Q: What does optB88-vdW//rev-vdW-DF2 give for the reaction Mo(CH2CHCH2)Cp(CO)2* → Mo(cyclo[CCHCHCHCH])(CH2CHCH2)(CO)2* + H* on Mo(110) precovered with 1.7 CH2CHCH2 per nm² (1.75 nm² cell) (remark: the same calculation in rev-vdW-DF2 missed its lab check on clean surfaces' barriers; an adsorbed state may be short-lived)?
A: The forward activation barrier from the adsorbed reactant is 1.20 eV.

Task: estimate the rev-vdW-DF2 result for cleavage of nitrogen from surface-bound CH2N, with CH2 and N both staying adsorbed, on TaSi2(10-12) terminated by silicon (remark: this method missed its lab check; the surface itself rearranges).
Answer: forward activation barrier from the adsorbed reactant 0.89 eV